{"formula": "pristine Mo(110)", "case": "Si atom (bonded to C and 3 Cl) of intact adsorbed Si(nPr)Cl3, coverage 0.89 per nm²", "xc": "r2SCAN+rVV10", "remark": "at best metastable, as a reacted form is lower", "r(Si-C) [angstrom]": 1.84, "distance from Si to its nearest bonded Cl neighbour [angstrom]": 2.04, "maximum Si–Cl bond length [angstrom]": 2.08, "z − z(top heavy atom of the adsorbate-free surface) [angstrom]": 3.7}
{"formula": "AuCu3-type YTl3", "sg": "Pm-3m", "case": "r2SCAN structure", "xc": "LAK", "vF (Fermi-surface average) [×10⁵ m/s]": 10.1}
{"formula": "gaseous (diisopropylamino)silane (SiH3(NiPr2))", "case": "Si atom (bonded to 3 H and N), isolated molecule", "xc": "r2SCAN on r2SCAN+rVV10 geometries", "Bader charge on Si in the ground state [e]": 2.74, "Q_Bader of Si (final state, incl. core-hole charge) [e]": 2.10}
{"formula": "bare W(110) surface", "case": "reaction HfCl4 → HfCl3* + Cl* at a full inhibitor layer of butyl(dimethylamino)dimethylsilane (bound by SiMe2(nBu)(NMe2) → SiC8H20N* + ½ H2; 2.0 per nm²), less one molecule per cell,, 1.48 nm² cell, gas at 10 Pa", "xc": "transition-state theory on r2SCAN+rVV10", "remark": "not checked against measurements; from a constrained structure, not a true saddle; the rate leaves out the wait in a deeper state, so may be far too fast; the top may be a constrained point on the way into the layer; with estimated vibrations", "log10(net TOF / s⁻¹) at 150 °C, without competing reactions": 4.0, "log10(net TOF / s⁻¹) at 250 °C, without competing reactions": 3.4, "log10(net TOF / s⁻¹) at 350 °C, without competing reactions": 2.9}
{"formula": "LaNiGa2", "sg": "Cmmm", "case": "r2SCAN structure, axes a < c < b", "xc": "PBEsol + Boltzmann transport with a constant relaxation time", "remark": "the same calculation in r2SCAN missed its lab check on Hall coefficients for a constant mean free path; so anisotropic that a polycrystal's value can lie far from the mean", "295 K ordinary Hall coeff. (low field, B along a, − for electrons, + for holes) [×10⁻¹⁰ m³/C]": 0.853, "ordinary RH at 295 K (H ∥ b, low-field limit, negative if electron-like) [×10⁻¹⁰ m³/C]": 1.09, "low-field ordinary Hall coefficient RH at 295 K for B ∥ c [×10⁻¹⁰ m³/C]": 2.58, "ordinary ⟨RH⟩ (295 K, B → 0, orientation average) [×10⁻¹⁰ m³/C]": 1.51}
{"formula": "diamond cubic Si", "sg": "Fd-3m", "case": "C on Si's site next to a vacancy of Si, in its lowest form at each charge", "xc": "DD-r2SCAN", "lowest diagonal component of the elastic dipole tensor in its principal axes, for charge state -1 and a Fermi level at the valence band edge (positive if it swells the crystal) [eV]": -35.4, "middle of the three eigenvalues of the elastic dipole P, charge state q = -1, Fermi level pinned at the VBM, P > 0 for expansion [eV]": -18.5, "most positive principal value of the elastic dipole tensor for charge state -1, Fermi level pinned at the VBM (positive for an expansive defect) [eV]": -4.5}
{"formula": "amorphous gallium zinc oxide with an atomic Ga:Zn ratio of 5:1", "case": "Zn atom (neighbours O at 1.90, 1.93, 2.00 and 2.09 Å; nearest metal Ga at 2.85 Å; 5.06 Å from the defect) at an O vacancy (charge +1; the missing O was bonded to 2 Ga and 1 Zn; nearest metals Ga at 1.7 Å, Ga at 2.5 Å, Zn at 2.8 Å, Ga at 3.4 Å and Ga at 3.6 Å)", "xc": "r2SCAN", "remark": "not checked against measurements; a learned potential made the glass; it may ionize in a larger cell; the isotropic part lacks core polarization; this form is never the stable one in HSE06", "isotropic part of the ⁶⁷Zn hyperfine interaction [MHz]": 24.6, "principal ⁶⁷Zn hyperfine coupling constant of smallest magnitude [MHz]": 24.0, "intermediate-magnitude principal value of the ⁶⁷Zn hyperfine tensor [MHz]": 24.3, "⁶⁷Zn hyperfine coupling Azz (largest-magnitude principal value) [MHz]": 25.6}
{"formula": "SiCl2 adsorbed on bare Ge(100), with buckled dimers (p(2×2))", "case": "coverage 0.78 per nm², intact", "xc": "ωB97M-V//r2SCAN+rVV10", "remark": "the same calculation in r2SCAN+rVV10 missed its lab check", "Ead (negative values indicate attraction to the surface) [eV]": -1.86}
{"formula": "monoclinic HfO2", "case": "Hf-site Ba paired with O-site C, charge +2, at a 3-fold site of O, C1 symmetry, local vibrational mode: the highest of 3, mainly a stretch of O-C", "xc": "PBEsol at r2SCAN's lattice", "remark": "its lab check passed, but had no case like this; the structure may be metastable in r2SCAN", "mode frequency (harmonic) [cm^-1]": 1314}
{"formula": "one Al atom on a free-standing octahedral (1T) ZrS2 monolayer missing one S atom from its upper face", "xc": "rev-vdW-DF2 on r2SCAN+rVV10 geometries", "remark": "the same calculation in r2SCAN+rVV10 missed its lab check", "maximum binding energy over all sites, relative to the free atom (positive = bound) [eV]": 2.65, "penetration transition-state energy vs. free atom [eV]": -0.94, "energy relative to an adatom on the pristine sheet at its deepest site [eV]": -0.23, "relative energy of the pass-through transition state (zero: adatom on pristine sheet) [eV]": 1.49}
{"formula": "amorphous indium zinc oxide with an atomic In:Zn ratio of 1:5", "case": "O atom (bonded to 1 In and 4 Zn; 2.87 Å from the defect) at interstitial H (charge +1; as a hydroxyl; nearest metals Zn at 2.4 Å, Zn at 2.4 Å, Zn at 2.4 Å, Zn at 2.5 Å and Zn at 2.5 Å)", "xc": "HSE06 on r2SCAN geometries", "remark": "such values missed their lab check; a learned potential made the glass", "electric quadrupole coupling constant C_Q of the O-17 nucleus [MHz]": -2.23}
{"formula": "monoclinic (P21/c) ZrO2 with Sr on 3.12% of the cation sites and compensating vacancies on 1.56% of the O sites", "case": "clamped to the polar phase's (111) plane at +3% biaxial strain, in its own lowest orientation, one quasi-random Zr31SrO63 cell", "xc": "r2SCAN", "remark": "not checked against measurements", "relative energy with respect to the ferroelectric Pca2_1 film [meV per formula unit]": -40.1}